First-principles data

crystal & symmetry & case & functional & remark & result \\
\hline
freestanding Hf$_{0.5}$Zr$_{0.5}$O$_2$ membrane with (100) faces and 6 cation layers, derived from the centrosymmetric Pbcn polymorph & - & indexed on a 4.9 × 5.7 × 5.2 Å cell, Hf and Zr in alternate planes, with 2 H2O taken up on each face per 30 Å² cell & HSE06 on r2SCAN+rVV10 geometries & not checked against measurements & energy relative to the bulk monoclinic (P21/c) phase and free H2O at 0 K 85.0 meV per cation; energy of the crystal that it was cut from relative to the bulk monoclinic (P21/c) phase 84.1 meV per cation \\
amorphous In-Ga-Zn oxide (In:Ga:Zn = 1:3:6) & - & Ga atom (bonded to 4 O at 1.83 to 1.92 Å) (the higher in coupling of 2 such), defect-free, quenched sample 1 & LAK on r2SCAN geometries & such values missed their lab check; a learned potential made the glass & quadrupole coupling C_Q of ⁷¹Ga 20.9 MHz \\
MoCl5 adsorbed on bare NiSi(010), in the setting Pnma, whose b is the shortest axis & - & coverage 0.89 per nm², reacted: split into MoCl4 (on Ni and Si) and Cl (on Si), 1 Mo-Cl bond opened & r2SCAN+rVV10 & not checked against measurements; the thin slab distorts; the surface is metastable, as it has a lower form; other products may be lower & reactive adsorption energy from the gas (negative if exothermic) -5.09 eV \\
zinc-blende GeSi & F-43m & Sb on Ge's site & r2SCAN with HSE06 band edges + a hydrogenic model with r2SCAN's band mass & this method missed its lab check & transition level above valence band (+1/0) 1.07 eV; transition level below conduction band (+1/0) 0.02 eV \\
a shorted capacitor of polar (Pca21) ZrO2 (001) between V(110) electrodes & - & 8 cation planes thick, bcc V strained to fit the film, abrupt single-domain model, polarization counted from cubic fluorite & RPBE on r2SCAN+rVV10 geometries & not checked against measurements; a band edge is near the Fermi level in r2SCAN+rVV10, so carriers may spill into the film & out-of-plane electric field in the film (negative if it opposes the polarization) -3.1 MV/cm \\
amorphous oxide of In and Zn in the atomic ratio 2:1 & - & O atom (bonded to 4 In; 3.42 Å from the defect) at interstitial H (charge -1; as a hydroxyl; nearest metals In at 2.3 Å, Zn at 2.3 Å, In at 2.4 Å, In at 2.5 Å and In at 2.9 Å) & LAK on r2SCAN geometries & such values missed their lab check; a learned potential made the glass; it may ionize in a larger cell; metals trap two of the electrons, and in HSE06 such forms are almost never as stable as charge +1; includes a lasting rearrangement of the glass & quadrupole coupling C_Q of ¹⁷O -2.16 MHz \\
Si(110) surface with all other surface sites capped by H & - & reaction SiCl2(g) → SiCl2* (addition to dangling bonds; the Si atom bridges the two sites) at two bonded surface atoms (bare Si and bare Si), 1.25 nm² cell & HSE06-D3(BJ)//r2SCAN+rVV10 with a CCSD(T) cluster correction & not checked against measurements & reaction energy (from the separated reactants to the product) -2.22 eV \\
hydrolytic cleavage by H$_3$O⁺(aq) of the Si–O bond in Si(OCH$_2$CH$_3$)$_3$-OCH$_2$CH$_3$ & - & 3 further explicit waters, etchant at 1 mol/L, associative path & ωB97M-V/SMD//B3LYP-D4 & this method missed its lab check; the change with temperature is unreliable; probably too high, as the hydronium must stay beside the bond & Gibbs energy barrier at 80 °C (largest rise from the reactants or any minimum reached first) 89.7 kJ/mol; log10 of the Eyring rate per bond in s⁻¹ (80 °C, 1 mol/L of etchant) -0.4; Gibbs energy barrier at 160 °C (largest rise from the reactants or any minimum reached first) 105.7 kJ/mol; log10 of the Eyring rate per bond in s⁻¹ (160 °C, 1 mol/L of etchant) 0.2 \\
polar orthorhombic (Pca21) Hf0.5Zr0.5O2 with Sb on 12.5% of the cation sites and compensating vacancies on 3.12% of the O sites & - & stress-free, one quasi-random Hf14Zr14Sb4O62 cell, single domain, axis 1 the long one and 3 along the polarization as counted from fluorite & GGA-PBEsol & not checked against measurements; functionals disagree widely & piezoelectric constant d33,f of a clamped film (along c) -6.40 pm/V \\
NH$_2$ on θ = 0.5 ML O (threefold hollows, 2×1) on Mo(110) & - & coverage 0.89 per nm², intact & RPBE & - & shortest bond from adsorbate N to surface Mo 2.19 Å \\
the gas-phase dissociative electron attachment e⁻ + SiH2(OSiMe3) → SiH(OSiMe3) + H⁻ & - & - & CCSD(T)//ωB97X-D3(BJ) & not checked against measurements & thermochemical threshold energy at 0 K 1.68 eV \\
electron-induced heterolytic cleavage of gas-phase Ni(OH) into the Ni cation and the OH anion & - & - & B2GP-PLYP-D3(BJ)//ωB97X-D3(BJ) & not checked against measurements; the double hybrid and the other functionals disagree; spin-contaminated; an electronic state is unsure & thermochemical threshold energy at 0 K 8.46 eV \\
homogeneous gas reaction in which MoO$_2$Br$_2$ and BCl$_3$ swap ligands to yield MoO$_2$BrCl and BBrCl$_2$ & - & - & transition-state theory with Eckart tunneling on PW6B95-D3(BJ)//ωB97X-D3(BJ) & not checked against measurements & log10 of the rate constant in cm³ molecule⁻¹ s⁻¹ (100 °C, high-pressure limit) -22.2; log10 of the rate constant in cm³ molecule⁻¹ s⁻¹ (200 °C, high-pressure limit) -20.7; log10 of the rate constant in cm³ molecule⁻¹ s⁻¹ (300 °C, high-pressure limit) -19.6; log10 of the rate constant in cm³ molecule⁻¹ s⁻¹ (400 °C, high-pressure limit) -18.9 \\
appearance of F⁺ from gaseous VF$_4$ under electron impact (co-products: VF$_3$ + 2 e⁻) & - & - & ωB97M-V//ωB97X-D3(BJ) & not checked against measurements; a structure keeps a stray imaginary mode & thermochemical threshold energy at 0 K 21.95 eV \\
(110)-oriented germanium with hydrogen surface termination outside the reaction site & - & band of the Ge-Si stretch of SiH3 bonded to Ge (one mode per cell) at the reacting site after the step SiH4(g) → SiH3* + H* (at two bonded surface atoms (bare Ge and bare Ge)), 1.4 nm² cell & r2SCAN+rVV10 & the product may have lower forms & harmonic wavenumber 341 cm-1; harmonic wavenumber with D in place of H 328 cm-1 \\
cleavage of fluorine from surface-bound SiCl$_2$F$_2$, with SiCl$_2$F and F both staying adsorbed, on tetragonal WSi$_2$(112) terminated by silicon & - & - & r2SCAN+rVV10//rev-vdW-DF2 & the same calculation in rev-vdW-DF2 missed its lab check & activation barrier from the adsorbed reactant 1.04 eV; energy of the transition state relative to the gas-phase reactant 0.69 eV \\
monoclinic InGaZnO$_4$ & P2/m & complex formed by a missing O atom and antisite Ga on the Zn sublattice, with its cations ordered, on the O site with 3 In + 1 Zn neighbours at a mean 2.12 Å, net spin 0 μB at charge +3 and 1 μB at charge +2 & HISS & one charge is never the lowest (negative U); the pair isn't bound at some charges; such values missed their lab check & vertical photoionization energy (electron release from charge +2) 2.01 eV; vertical emission energy if radiative (hole capture at charge +2) 2.03 eV \\
sinoite (Si$_2$ON$_2$) & - & Sc-for-Si substitution & HSE & a lower state may be missing; not checked against measurements & zero phonon line (electron capture at charge 0) 5.78 eV; relaxation energy (electron capture at charge 0) 1.20 eV; mean phonon energy (electron capture at charge 0) 86 meV; lower bound on the Huang Rhys factor (electron capture at charge 0) 13.9; classical barrier to nonradiative capture (electron capture at charge 0) 4.39 eV; emission peak if radiative (electron capture at charge 0) 4.59 eV \\
Σ21 (111) twist grain boundary in fcc Al & - & - & RPBE & the same calculation in r2SCAN missed its lab check & grain boundary energy 0.229 J/m² \\
wurtzite AlN with Er on 41.7% of the cation sites & - & stress-free, one quasi-random Al28Er20N48 cell, uniform polarization reversal through the layered hexagonal structure & GGA-PBEsol & the same calculation in r2SCAN+rVV10 missed its lab check; real films switch at far lower fields & intrinsic coercive field from the path's steepest slope (forward) 12.6 MV/cm; intrinsic coercive field from the path's steepest slope (backward) 15.1 MV/cm \\
a 2-atom Pt cluster on Cu(100) & - & unreacted with the surface & RPBE & the same calculation in r2SCAN+rVV10 missed its lab check & energy of the heaped or upright form less the flat-lying form 2.21 eV \\
bulk In2O3 & Ia-3 & etch reaction 1/2 In2O3(s) + 3 HCl(g) + 2 CO(g) → InCl3(CO)2(g) + 1.5 H2O(g) & rev-vdW-DF2//r2SCAN+rVV10 & only r2SCAN+rVV10 has a lab check's verdict & overall reaction energy per atom removed -0.90 eV \\
hexagonal TaN & P-6m2 & vacancy-mediated Ru diffusion, on N's site, paired with a vacancy of N & optB86b-vdW on r2SCAN geometries & not checked against measurements; may not be converged with the cell's size & solute-vacancy binding energy (positive if they attract) 2.25 eV \\
gaseous TaCl4(OSiMe3) & - & name: tetrachloro(trimethylsiloxo)tantalum & binary-encounter-Bethe (BEB) theory on Hartree-Fock orbitals with an ωB97M-V threshold & not checked against measurements; Hartree-Fock's electronic state may differ from DFT's & electron-impact ionization rate coefficient (Maxwellian electrons, kT = 2 eV) 3.3e-16 m³/s; electron-impact ionization rate coefficient (Maxwellian electrons, kT = 3 eV) 3.6e-15 m³/s; electron-impact ionization rate coefficient (Maxwellian electrons, kT = 5 eV) 2.9e-14 m³/s; electron-impact ionization rate coefficient (Maxwellian electrons, kT = 10 eV) 1.7e-13 m³/s \\
Σ31 (7-32)[11-2] symmetric tilt grain boundary in bcc Nb & - & - & r²SCAN & not checked against measurements & work of separation 4.00 J/m² \\
3C-SiC & F-43m & Sb on Si's site, charge +1 & HSE & from a small supercell, whose images affect the defect strongly & on-site force constant of Sb (in any direction) 30.8 eV/Å² \\
substitutional P on Si sites at the (114)[1-10] symmetric tilt grain boundary of C11b-MoSi$_2$ & - & one solute atom per 0.81 nm² & GGA-PBEsol & not checked against measurements; the fracture surfaces are metastable & Rice-Wang change in the work of separation per solute atom (negative if embrittling) (solute at its most stable site on either fracture surface) -0.38 eV \\
aqueous cleavage of the Sn-O bond of Sn(OH)3-OGa(OH)2(H2O) (a cluster model of an oxide of In, Ga, Zn or Sn, such as IGZO or ITO) by H2O2 (keeping its O-O bond) & - & 3 further explicit waters, etchant at 1 mol/L, a path on which the metal first binds the new group & r2SCAN-D4/SMD//B3LYP-D4 & this method missed its lab check; includes the metal's uptake of water; the metal may hold too few waters; forms with a further bridge, which can be much lower, were left out & Gibbs energy of the third intermediate relative to the separated reactants (with the bond whole and a new group other than water on the metal, 25 °C) -37.0 kJ/mol; Gibbs energy of the fourth transition state relative to the separated reactants (Sn-O breaks, 25 °C) -34.7 kJ/mol; Gibbs energy of the product complex relative to the separated reactants (25 °C) -40.6 kJ/mol \\
gas-phase reaction AlF2I → AlF2 + I & - & - & a collision-limit estimate on r2SCAN-D4//PBE0-D3(BJ) with Lindemann falloff & not checked against measurements & log10 of an upper bound on the rate constant in s⁻¹ (300 °C, in 100 Pa of N2) -16.8 \\
hydroxylated wurtzite ZnO(0001), with 5.6 bridging OH per nm² & - & reaction O-H* + SiH2Cl2 → O-SiH2Cl* + HCl (first ligand exchange), 1.08 nm² cell & ωB97M-V//r2SCAN+rVV10 & not checked against measurements; other bonds change too; the polar slab has an unscreened field & reaction energy (from the separated reactants to the separated products) -0.58 eV \\
single gas-phase pair of neutral Ca and In atoms & - & lowest electronic state found, relative to the separate atoms & scalar-relativistic r2SCAN & not checked against measurements & interaction energy (0.6 Å apart) 998.4 eV; interaction energy (0.7 Å apart) 580.3 eV; interaction energy (0.8 Å apart) 352.3 eV; interaction energy (0.9 Å apart) 225.3 eV; interaction energy (1 Å apart) 149.9 eV; interaction energy (1.1 Å apart) 102.1 eV \\
amorphous oxide of In and Ga in the atomic ratio 1:1 & - & In atom (bonded to 5 O; 3.21 Å from the defect) at interstitial H (charge +1; as a hydroxyl; nearest metals Ga at 2.4 Å, In at 2.6 Å, In at 2.6 Å, In at 2.9 Å and In at 3.2 Å) & r²SCAN & not checked against measurements; a learned potential made the glass; without the cell's charged background, about 0.2 eV higher per unit of positive charge; with the core hole its sign may differ & initial-state In 1s binding-energy shift (relative to its element's mean in the defect-free film) -0.03 eV; initial-state In 1s binding-energy shift (relative to the same atom without the defect) 0.19 eV \\